HSE06 (partly with r2SCAN force constants) + T-matrix and Boltzmann transport gives a substitutional zinc impurity at the carbon site in 3C-carborundum (q = +4, Zn relaxed into a vacancy–Zn_i-like complex, phonon–electron scattering omitted, n_def = 1 × 10^20 cm^-3) (remark: the same calculation in r2SCAN missed its lab check on dopants that give free carriers; the defect's scattering is probably a little low; from a small supercell, whose images affect the defect strongly) a mean phonon-defect scattering rate (2 THz) of 1.2 ns⁻¹, a mean phonon-defect scattering rate (3 THz) of 66 ns⁻¹, a mean phonon-defect scattering rate (4 THz) of 170 ns⁻¹, a mean phonon-defect scattering rate (6 THz) of 110 ns⁻¹, a mean phonon-defect scattering rate (8 THz) of 190 ns⁻¹ and a mean phonon-defect scattering rate (12 THz) of 140 ns⁻¹.